Computed values

CsCl-type AlIr, Mo-for-Ir substitution, x_Mo = 25%
functional: HSE12s
near-Fermi-level density of states (DOS, window half-width ≈ 0.4 eV): 0.526 states/eV per atom

CaScCu2Ga2 in P-3m1, neutral Ga-on-Sc antisite, 36-atom cell
functional: HSE06 hybrid DFT
near-Fermi-level density of states (DOS, window half-width ≈ 0.4 eV): 0.320 states/eV per atom

RuCrTa2 in Fm-3m, no. 225, Mn-for-Ru substitution, 1/8 substitution
functional: r²SCAN+rVV10
near-Fermi-level density of states (DOS, window half-width ≈ 0.4 eV): 0.364 states/eV per atom

MnAl in Pm-3m, Co substituting for Al, 1 in 16
functional: DFT (PBEsol)
near-Fermi-level density of states (DOS, window half-width ≈ 0.4 eV): 0.962 states/eV per atom
DOS spin polarization near EF: -67.02 %
net spin magnetisation per cell: 32.65 μB
highest spin magnetic moment among all atomic sites: 2.090 μB

WNb2TaO8 in Imm2, no. 44
functional: r²SCAN+D3(BJ)
near-Fermi-level density of states (DOS, window half-width ≈ 0.4 eV): 0.403 states/eV per atom

In2BiSbO4 in P2/m
functional: HSE06 hybrid DFT
remark: doubtful
near-Fermi-level density of states (DOS, window half-width ≈ 0.4 eV): 0.138 states/eV per atom

kagome metal potassium vanadium antimonide
functional: r2SCAN meta-GGA
near-Fermi-level density of states (DOS, window half-width ≈ 0.4 eV): 0.565 states/eV per atom

hexagonal Pd2Ge, Al-for-Pd substitution (4-fold site), x_Al = 8.33%
functional: MS-PBEl
near-Fermi-level density of states (DOS, window half-width ≈ 0.4 eV): 0.281 states/eV per atom

Nb7TaP8 in Cmm2, no. 35, neutral Nb-site vacancy (site 1 of 4), simulation box of 32 atoms
functional: HSE06 hybrid DFT
near-Fermi-level density of states (DOS, window half-width ≈ 0.4 eV): 0.306 states/eV per atom

W2Hf2C3Si in P63/mmc, no. 194
functional: DFT-LDA
near-Fermi-level density of states (DOS, window half-width ≈ 0.4 eV): 0.359 states/eV per atom

VZr5HfSb2 in Amm2, no. 38
functional: r2SCAN meta-GGA
near-Fermi-level density of states (DOS, window half-width ≈ 0.4 eV): 0.791 states/eV per atom
shear modulus (VRH average): 42.82 GPa
Young's modulus (Voigt–Reuss–Hill average): 113.9 GPa
highest phonon frequency at q = 0 for the cell used in the calculation: 262.6 cm^-1
ΔH_mix relative to Zr6VSb2 (P-62m) and Hf6VSb2 (P-62m): 12.07 meV atom⁻¹
ν (Hill average): 0.330

Mn4Al3Zn in Im-3m
functional: DFT (PBEsol)
near-Fermi-level density of states (DOS, window half-width ≈ 0.4 eV): 0.838 states/eV per atom
DOS spin polarization near EF: -63.77 %
highest phonon frequency at q = 0 for the cell used in the calculation: 379.6 cm^-1
highest spin magnetic moment among all atomic sites: 2.082 μB
magnetocrystalline anisotropy energy E_MCA (positive favors an easy axis): 0.000 meV atom⁻¹
MAE density (easy axis if positive): 0.000 MJ/m³

CrPt4Ni3 in C2/m, Au substituting for Ni (next to 4 Ni and 8 Pt), 1 in 12
functional: HSEsol
near-Fermi-level density of states (DOS, window half-width ≈ 0.4 eV): 0.294 states/eV per atom
DOS spin polarization near EF: -14.08 %
net spin magnetisation per cell: 28.66 μB
highest spin magnetic moment among all atomic sites: 3.082 μB

rhombohedral Al8Mn5, Ta-for-Mn substitution (next to 7 Al and 5 Mn), 1/10 substitution
functional: r2SCAN meta-GGA
near-Fermi-level density of states (DOS, window half-width ≈ 0.4 eV): 0.508 states/eV per atom
DOS spin polarization near EF: -18.61 %
net spin magnetisation per cell: 26.1 μB
highest spin magnetic moment among all atomic sites: 3.400 μB

In3Zn2 in P63/mmc, no. 194
functional: r2SCAN meta-GGA
near-Fermi-level density of states (DOS, window half-width ≈ 0.4 eV): 0.350 states/eV per atom

Sb10Se3 in R-3m, no. 166
functional: MS1
near-Fermi-level density of states (DOS, window half-width ≈ 0.4 eV): 0.161 states/eV per atom

Au2In in I4/mmm, Pd substituting for Au, 1 in 18
functional: r²SCAN+rVV10
near-Fermi-level density of states (DOS, window half-width ≈ 0.4 eV): 0.311 states/eV per atom

MoP2 in Cmc21, Cd substituting for Mo, 1 in 12
functional: OFR2
near-Fermi-level density of states (DOS, window half-width ≈ 0.4 eV): 0.248 states/eV per atom

Sc2CuAl in P4/mmm, Zr substituting for Sc, 2.78% Zr
functional: r2SCAN meta-GGA
near-Fermi-level density of states (DOS, window half-width ≈ 0.4 eV): 0.640 states/eV per atom

Pd3Au4Cu in C2/m, neutral Pd vacancy (next to 8 Au and 4 Pd), 32-atom cell
functional: r2SCAN meta-GGA
remark: doubtful: the average over energy may be far from the value at the Fermi level itself, and can even change the other way
near-Fermi-level density of states (DOS, window half-width ≈ 0.4 eV): 0.422 states/eV per atom

IrB3 in P63/mmc, no. 194, Al-for-B substitution (6-fold site), 1/54 substitution
functional: DFT (PBEsol)
near-Fermi-level density of states (DOS, window half-width ≈ 0.4 eV): 0.412 states/eV per atom

TlFeS2 in C2/m, neutral S vacancy (site 1 of 2), 32-atom cell
functional: r²SCAN+rVV10
remark: doubtful: the cells may be in different spin or electronic states, so their differences needn't come from the stated change
near-Fermi-level density of states (DOS, window half-width ≈ 0.4 eV): 0.382 states/eV per atom

Pd2PtY3Mg3 in P31m, no. 157, neutral Pt antisite on the Y site, simulation box of 54 atoms
functional: r2SCAN meta-GGA
near-Fermi-level density of states (DOS, window half-width ≈ 0.4 eV): 0.631 states/eV per atom

Ta2Hf2Te3SSe4 in Cm, no. 8
functional: r²SCAN+D3(BJ)
near-Fermi-level density of states (DOS, window half-width ≈ 0.4 eV): 0.393 states/eV per atom
ΔH_mix relative to HfTaS2Se2 (P2/m) and HfTaTe2Se2 (P2/m): 4.300 meV atom⁻¹

Y5TeSe5 in P-1, no. 2, neutral Y-site vacancy (site 2 of 3), simulation box of 33 atoms
functional: DFT (PBEsol)
near-Fermi-level density of states (DOS, window half-width ≈ 0.4 eV): 0.301 states/eV per atom

La6ZnBi2 in P-62m
functional: DFT-LDA
near-Fermi-level density of states (DOS, window half-width ≈ 0.4 eV): 1.358 states/eV per atom

Lu5Ge3O in P63/mcm, no. 193, neutral Ge-site vacancy, simulation box of 36 atoms
functional: v2-sregTM
near-Fermi-level density of states (DOS, window half-width ≈ 0.4 eV): 0.454 states/eV per atom

LaBa3O4 in C2/m, no. 12, neutral interstitial N, simulation box of 32 atoms
functional: OFR2
near-Fermi-level density of states (DOS, window half-width ≈ 0.4 eV): 0.129 states/eV per atom

Pt3Cu5 in Cmmm, Li substituting for Cu (site 1 of 3), 1 in 20
functional: HSE06 hybrid DFT
near-Fermi-level density of states (DOS, window half-width ≈ 0.4 eV): 0.361 states/eV per atom

TaCo2Al in Fm-3m, Si substituting for Al, 1 in 8
functional: r2SCAN meta-GGA
near-Fermi-level density of states (DOS, window half-width ≈ 0.4 eV): 0.180 states/eV per atom
DOS spin polarization near EF: 98.68 %
net spin magnetisation per cell: 17 μB
highest spin magnetic moment among all atomic sites: 1.213 μB

AgPd2B in R3m, no. 160, neutral interstitial N, simulation box of 28 atoms
functional: DFT (PBEsol)
near-Fermi-level density of states (DOS, window half-width ≈ 0.4 eV): 0.254 states/eV per atom

Pd3CdO4 in Pm-3n, no. 223, neutral Pd-site vacancy, simulation box of 32 atoms
functional: r²SCAN+rVV10
near-Fermi-level density of states (DOS, window half-width ≈ 0.4 eV): 0.248 states/eV per atom